[DFT-HSE06] an O vacancy with 2 N in place of 2 O beside it near the interface of monoclinic HfO2(001) on amorphous SiO2, 0.2 Å into the monoclinic HfO2 from interface 1 (remark: one site in one model; shallow levels aren't counted; involves a charge at which two N have bonded as N2 or its anion; the defect moves or rebonds away from this site; includes a wider rearrangement of the stack; its depth differs with its charge): stable charge with the Fermi level at the VBM of monoclinic HfO2 = 6 e, stable charge with the Fermi level at the CBM of monoclinic HfO2 = -2 e